DFT results

Task: estimate the PBEsol result for the band of the symmetric Si-H stretch of SiH3 bonded to Si (one mode per cell) at the reacting site after the step SiH4(g) → SiH3* + H* (at the two atoms of one dimer (bare Si and bare Si)) on bare Si(001)-2×1 (2.4 nm² supercell) (remark: the product may have lower forms).
Answer: harmonic wavenumber 2130 cm-1

Task: estimate the RPBE on rescaled r2SCAN geometries result for a free-standing 0.21 nm thick (110) film of RuSi (space group Pm-3m) (1 atomic layer, 300 K, current along [1-10]) (remark: not checked against measurements).
Answer: ballistic conductance per width 3.92 G₀/nm, ballistic conductance per cross-sectional area 1.46 ×10¹⁵ S/m², ratio to the bulk's ballistic conductance per area 3.30, ratio to the bulk's conductivity (at the same constant relaxation time) 2.93 and share of the ballistic conductance in the majority spin channel 53 %

Task: estimate the r2SCAN result for diffusion of the interstitial O along the Σ3 (111)[1-10] symmetric tilt grain boundary in CsCl-type RhAl (remark: not checked against measurements).
Answer: segregation energy from the same defect in bulk RhAl (negative if bound) -1.27 eV

Task: estimate the RPBE//rev-vdW-DF2 result for the reaction Ru(cyclo[CH2CHCHCHCHCH])* → Ru* + cyclo[CH2CHCHCHCHCH]* on Ru(0001) precovered with 9.8 O per nm² (1.02 nm² cell) (remark: the barrier may be too high, as the path starts above the reactants' lowest state; the layer rearranges into a higher form than its reference, and a lower one may exist; the clean surface's value is doubtful; DFT didn't follow the whole path; it binds differently on the clean surface).
Answer: energy of the transition state less that on the clean surface, both relative to the gas 2.71 eV

Task: estimate the B2GP-PLYP-D3(BJ)//ωB97X-D3(BJ) result for F atom loss from gaseous C2F6 to form C2F5 (parent molecule: hexafluoroethane) (remark: not checked against measurements).
Answer: bond dissociation energy at 0 K 5.24 eV

Task: estimate the r2SCAN result for the perfect screw dislocation in germanium (space group Fd-3m) (Burgers vector 1/2⟨110⟩, line along ⟨110⟩, core structure: shuffle set, in the middle of a six-membered ring, dipole array with cores 19 Å apart) (remark: the same calculation in HSE06 missed its lab check; the cell has little or no gap, so it may not be converged; bands overlap or are partly filled).
Answer: highest filled level above the bulk valence band (with a bulk gap of 0.34 eV) 0.09 eV and lowest empty level above the bulk valence band (with a bulk gap of 0.34 eV) 0.08 eV

Task: estimate the rev-vdW-DF2//r2SCAN+rVV10 result for the reaction [CH3O]* + HfCl4 → Cl* + [CH3O]HfCl3 at a full inhibitor layer of trimethoxy(propyl)silane (bound by Si(nPr)(OMe)3 → SiC5H13O2* + CH3O*; 1.7 per nm²) on clean (100)-oriented TiN surface (1.78 nm² surface unit cell) (remark: not checked against measurements).
Answer: reaction energy (from the separated reactants to the separated products) -0.49 eV

Q: What does r2SCAN+rVV10 give for HfCl4 adsorbed on a full inhibitor layer of benzaldehyde (bound by benzaldehyde → C7H5O* + ½ H2; 2.0 per nm²), less one molecule per cell, on bare (110) face of tungsten (1.48 nm² surface unit cell)?
A: The shortest distance from the molecule's Cl to the surface's W is 2.55 Å, the shortest distance from the molecule's Hf to the surface's W is 2.70 Å, the height of the precursor's Hf above the undisturbed layer's top heavy atom is 0.1 Å and the net Bader charge of the adsorbed molecule is -0.76 e.

Q: What does ωB97M-V//ωB97X-D3(BJ) give for the Sb⁺ + S + 2e⁻ channel of gas-phase SbS electron ionization (remark: not checked against measurements; an atom's spin-orbit lowering may be too small)?
A: The thermochemical threshold energy at 0 K is 12.19 eV.

Q: What does rev-vdW-DF2 give for Mo(C6H6) adsorbed on Mo(110) precovered with 4.5 CN per nm² (1.12 nm² cell) (remark: the layer rearranges into a higher form than its reference, and a lower one may exist)?
A: The net Bader charge on the adsorbate is 0.79 e, the work function change on adsorption is -1.24 eV and the highest harmonic wavenumber of the adsorbate is 3119 cm-1.

Q: What does DD-PBE0 give for substitutional N at the O site in amorphous InGaZnO4 quenched at 270 K/ps (oxygen position formerly bound to two gallium atoms at 1.87 and 1.92 Å, indium at 2.18 Å and zinc at 2.22 Å) (remark: a learned potential made the glass; not checked against measurements, and a related check on crystals missed; one site in one model; may include the glass's own relaxation)?
A: The transition level below conduction band (+1/-1) is 1.32 eV and the transition level above valence band (+1/-1) is 1.96 eV.

Q: What does r2SCAN give for Ti at a Σ = 13 (510)[001] symmetric tilt GB in face-centred cubic Cu (optimal segregation site, A = 0.98 nm² per solute atom)?
A: The shortest Ti-Cu distance from the solute is 2.65 Å, the Bader charge of the Ti solute is 1.43 e, the Hirshfeld magnetic moment of the Ti solute is 0.72 μB and the Voronoi volume of the Ti solute is 15.2 Å³.